MS2 gives 2H-SiC (remark: doubtful: it includes the strain energy of another functional's geometry) an energy difference ΔE with respect to the Cm phase of -928.0 meV per atom.
GGA-PBEsol predicts that wurtzite Si$_{0.5}$Ge$_{0.5}$ in P6$_{3}$mc, No. 186 has an energy difference ΔE with respect to the Cm phase of 24.48 meV per atom.
r2SCAN+rVV10 predicts that rhombohedral ordered Mg$_{0.5}$Zn$_{0.5}$O in R$\bar{3}$m, No. 166 (remark: doubtful: it includes the strain energy of another functional's geometry) has an energy difference ΔE with respect to the Cm phase of -26.89 meV per atom.
PET-OMat-S (machine-learned potential) gives rhombohedral CuZr in R$\bar{3}$m, No. 166 an energy difference ΔE with respect to the Cm phase of 284.4 meV per atom.